Calculated properties

Compound, Symmetry, System, Method, Remark, Substitutional energy [eV]
HfNbN2, P-6m2, "nitrogen-site oxygen (O_N), 1/18 substitution", DFT-PBE, doubtful: it includes the strain energy of another functional's geometry, -0.90
ZrSeTe, P-6m2, "As substituting for Se, 1 in 8", PBE+D3(BJ), -, 1.40